Simulation summary

crystal & symmetry & case & functional & remark & result \\
\hline
zircon-type ZrSiO4 & - & migration of the F interstitial, path: the lowest for long-range travel along one line, charge +1 & r²SCAN & a rival form or path lies close; not checked against measurements & energy barrier to migration with the cell volume changed hydrostatically by -1.5% 1.647 eV; energy barrier to migration with the cell volume changed hydrostatically by +1.5% 1.761 eV; migration energy at -2% biaxial strain in the (001) plane 1.751 eV; migration energy at +2% biaxial strain in the (001) plane 1.647 eV; lowest migration barrier over all orientations with uniaxial stress along [100] giving -1% strain 1.717 eV; lowest migration barrier over all orientations with uniaxial stress along [100] giving +1% strain 1.695 eV \\
zinc-blende GaAs & F-43m & S migration by the vacancy mechanism, path: the lowest for long-range travel, on As's site, paired with a vacancy of As, charge -2 & r²SCAN & a rival form or path lies close; this method missed its lab check & energy barrier to migration with the cell volume changed hydrostatically by -1.5% 3.056 eV; energy barrier to migration with the cell volume changed hydrostatically by +1.5% 3.193 eV; minimum hopping barrier among orientations at ε_biaxial = -2% in the (001) plane 2.902 eV; minimum hopping barrier among orientations at ε_biaxial = +2% in the (001) plane 3.076 eV; lowest migration barrier over all orientations with uniaxial stress along [110] giving -1% strain 3.030 eV; lowest migration barrier over all orientations with uniaxial stress along [110] giving +1% strain 3.066 eV \\
W & Im-3m & Au migration by the vacancy mechanism, path: the lowest for long-range travel, on W's site, paired with a vacancy of W & PBEsol & this method missed its lab check & energy barrier to migration with the cell volume changed hydrostatically by -1.5% 1.872 eV; energy barrier to migration with the cell volume changed hydrostatically by +1.5% 1.814 eV; minimum hopping barrier among orientations at ε_biaxial = -2% in the (110) plane 1.752 eV; minimum hopping barrier among orientations at ε_biaxial = +2% in the (110) plane 1.743 eV; lowest migration barrier over all orientations with uniaxial stress along [100] giving -1% strain 1.830 eV; lowest migration barrier over all orientations with uniaxial stress along [100] giving +1% strain 1.820 eV \\
anatase (titanium dioxide) & - & migration of the Hf interstitial, path: the lowest for long-range travel, charge +4 & r²SCAN & not checked against measurements & energy barrier to migration with the cell volume changed hydrostatically by -1.5% 1.983 eV; energy barrier to migration with the cell volume changed hydrostatically by +1.5% 2.073 eV; migration energy at -2% biaxial strain in the (001) plane 1.954 eV; migration energy at +2% biaxial strain in the (001) plane 2.071 eV; lowest migration barrier over all orientations with uniaxial stress along [100] giving -1% strain 1.902 eV; lowest migration barrier over all orientations with uniaxial stress along [100] giving +1% strain 1.942 eV \\